{"formula": "CaMgGe", "sg": "P4/nmm", "case": "Ge-site As, 1/8 substitution", "xc": "DFT-HSE06", "remark": "doubtful: a missing or small moment may come from starting with too little spin, or none", "total magnetization of the cell [Bohr magnetons]": 0.000, "maximum spin magnetic moment on a single atom [Bohr magnetons]": 0.000}
{"formula": "GaSi3C3N", "sg": "Pm", "case": "neutral Ga vacancy, 32-atom host supercell", "xc": "DFT-PBEsol", "remark": "doubtful: the moment doesn't fit the electron count, so bands are partly filled on this k-mesh", "total magnetization of the cell [Bohr magnetons]": 1.785, "maximum spin magnetic moment on a single atom [Bohr magnetons]": 0.393}
{"formula": "Na2CoSnO4", "sg": "P2/m", "case": "O-site Cl (3-fold site), 1/16 substitution", "xc": "SCAN+rVV10", "total magnetization of the cell [Bohr magnetons]": 11.06, "maximum spin magnetic moment on a single atom [Bohr magnetons]": 2.630}
{"formula": "cubic pyrochlore calcium pyrotantalate", "case": "Ca-site Au, 1/8 substitution", "xc": "TASK", "total magnetization of the cell [Bohr magnetons]": 1, "maximum spin magnetic moment on a single atom [Bohr magnetons]": 0.596}
{"formula": "CdZn5SSe5", "sg": "Cm", "case": "neutral Zn vacancy (site 5 of 5), 36-atom host supercell", "xc": "DFT (LDA)", "total magnetization of the cell [Bohr magnetons]": 0.002, "maximum spin magnetic moment on a single atom [Bohr magnetons]": 0.000}
{"formula": "Sr3Ca3As4P2", "sg": "P-62m", "case": "P-site Ge, 1/6 substitution", "xc": "DFT (LDA)", "remark": "doubtful", "total magnetization of the cell [Bohr magnetons]": 0.003, "maximum spin magnetic moment on a single atom [Bohr magnetons]": 0.000}
{"formula": "Rb2CdNiF6", "sg": "Fm-3m", "case": "neutral Cd on the Ni site, 40-atom host supercell", "xc": "MS-B86bl", "remark": "not the ground state", "total magnetization of the cell [Bohr magnetons]": 5.999, "maximum spin magnetic moment on a single atom [Bohr magnetons]": 1.741}
{"formula": "barium metaniobate (BaNb2O6)", "sg": "Pbam", "case": "O-site Ge (site 3 of 3), with 8.33% germanium", "xc": "HLE17", "remark": "doubtful: the moment doesn't fit the electron count, so bands are partly filled on this k-mesh", "total magnetization of the cell [Bohr magnetons]": 1.17, "maximum spin magnetic moment on a single atom [Bohr magnetons]": 0.251}